crystal & symmetry & case & functional & result \\
\hline
Ti$_{4}$Ga$_{2}$CN & P-3m1 & Pb substituting for Ti (next to 3 C), 1 out of 16 & DFT-LDA & DOS within ~0.4 eV of E$_{F}$ 0.432 states/eV per atom \\
Ti$_{11}$PdIr$_{4}$ & Immm & near configuration & GGA-PBEsol & DOS within ~0.4 eV of E$_{F}$ 1.208 states/eV per atom; binding energy E$_{b}$ of the defect pair (negative for attraction) 0.834 eV \\